First-principles data

## ErCu2Si2 (I4/mmm)
r²SCAN results
unscreened plasma energy of free electrons: 5.01 eV
least unscreened plasma energy over polarisations: 4.88 eV
lowest plasmon: 17.06 eV
sunlight absorbed by an opaque piece: 46 %
daylight through a 10 nm film: 29 %
width of hyperbolic range: 0.00 eV

## C8H8O2S2 (P-1)
HSE06 results
computed least direct gap: 1.96 eV
computed band gap with spin-orbit coupling: 1.88 eV

## La2MnCuN (P4/mmm)
r²SCAN results
formation energy: -0.65 eV/atom

## Ba2SrPd9 (R-3m)
r²SCAN results
remark: metallic, and in good metals electrons carry most of the heat
bulk over shear modulus: 3.07
longitudinal sound speed: 3.88 km/s
transverse sound speed: 1.85 km/s
mean sound speed: 2.08 km/s
Debye temperature: 228 K
minimum lattice thermal conductivity: 0.57 W/(m K)

## Sr2RhPdIn4 (Amm2)
r²SCAN results
remark: metallic, and in good metals electrons carry most of the heat
bulk over shear modulus: 1.97
longitudinal sound speed: 3.56 km/s
transverse sound speed: 1.96 km/s
mean sound speed: 2.18 km/s
Debye temperature: 224 K
minimum lattice thermal conductivity: 0.49 W/(m K)

## Sc2PdAl6 (P-3m1)
r²SCAN results
colour CIELAB (L*): 81
colour CIELAB (a*): 0.00
colour CIELAB (b*): 3
colour CIELAB (C*): 3

## Ca2Pd4P3 (I-4m2)
r²SCAN results
elastic constant (C11): 169 GPa
elastic constant (C12): 81.8 GPa
elastic constant (C13): 83.2 GPa
elastic constant (C33): 193 GPa
elastic constant (C44): 32.1 GPa
elastic constant (C66): 32.9 GPa

## Hf2NiN (Cmcm)
r²SCAN results
reflectance (450 nm): 53 %
reflectance (550 nm): 49 %
reflectance (633 nm): 54 %
reflectance (650 nm): 55 %

## CsAgGa2Cl8 (P-3)
r2SCAN+rVV10 results
computed least direct gap: 3.63 eV

## Bi2InCrO6 (P21/c)
r2SCAN+U results
bulk modulus: 168 GPa

## RbAg5Se3 (P4/nbm)
r²SCAN results
reflectance (450 nm): 30 %
reflectance (550 nm): 29 %
reflectance (633 nm): 28 %
reflectance (650 nm): 28 %

## CsK2InCl4 (P2/m)
r2SCAN+rVV10 results
hole mass (at 4° from c): 2.6 m_e
hole mass (along b): 7.1 m_e
hole mass (at 4° from the normal to the bc plane): 23 m_e

## Sr2La4Bi3O2 (I4/mmm)
r2SCAN+rVV10 results
permittivity at 633 nm (ε1): 8.0
permittivity at 633 nm (ε2): 4.1

## Ca3UTi4O12 (Pm)
r2SCAN+U results
site moments (U): 2.19 μB

## MnRhZn4 (Immm)
r²SCAN results
bulk modulus: 132 GPa

## monoclinic Ag2Mo2O7 (P21/c)
r²SCAN results
elastic constant (C11): 124 GPa
elastic constant (C12): 59.8 GPa
elastic constant (C13): 49.0 GPa
elastic constant (C22): 89.7 GPa
elastic constant (C23): 52.6 GPa
elastic constant (C33): 77.2 GPa